{"compound": "YAl2N3", "space_group": "Cmc21", "system": "-1% uniaxial strain along [010]", "method": "HSE06@PBE", "theoretical band gap [eV]": 3.6}
{"compound": "TiSiO4", "space_group": "Cmmm", "method": "GGA-PBEsol", "remark": "doubtful", "static dielectric constant": 103, "measured": "Ti0.5Si0.5O2 (alloy): static permittivity = 23 (sol-gel film calcined at 600 C, 0.5 kHz to 13 MHz, approximate)"}
{"compound": "MnRb₂F₄", "space_group": "I4/mmm", "system": "ε_biax = +1.5% in the (001) plane", "method": "PET-OMat-S (machine-learned potential)", "energy relative to the unstrained cell [meV/atom]": 1.834, "mean in-plane stress, positive in tension [GPa]": 1.021}
{"compound": "Ti2N2O", "space_group": "Cmc21", "method": "r²SCAN", "shear modulus (Hill average) [GPa]": 31.02, "Young's modulus (Hill average) [GPa]": 83.98, "Poisson's ratio (Hill average)": 0.354, "longitudinal speed of sound in a polycrystal [km/s]": 6.950, "transverse speed of sound in a polycrystal [km/s]": 3.306}
{"compound": "MoTaCN", "space_group": "R3m", "method": "WC", "theoretical band gap [eV]": 0.0}
{"compound": "ordered Mg₀.₅Zn₀.₅O", "space_group": "C2/m", "method": "r²SCAN", "electron effective mass [electron masses]": 0.30}
{"compound": "ordered In₀.₄Ga₀.₂Al₀.₄P", "space_group": "Cm", "method": "MACE-MPA-0 (machine-learned potential)", "shear modulus (Hill average) [GPa]": 38.21, "Young's modulus (Hill average) [GPa]": 99.33, "Poisson's ratio (Hill average)": 0.300, "Vickers hardness (empirical estimate) [GPa]": 5.769, "longitudinal speed of sound in a polycrystal [km/s]": 6.035, "transverse speed of sound in a polycrystal [km/s]": 3.226}
{"compound": "SnZrHfO₆", "space_group": "P3m1", "system": "under 5 GPa", "method": "GGA-PBE", "electron effective mass [electron masses]": 0.72}